Calculated properties

With r²SCAN+rVV10, we obtain for Y2SBr2 [R-3m, #166] a mean plasma frequency ωp,∥ parallel to the layers of 3.11 eV. Calculations on ZrCBr [C2/m] with r²SCAN+rVV10 yield a mean plasma frequency ωp,∥ parallel to the layers of 4.97 eV.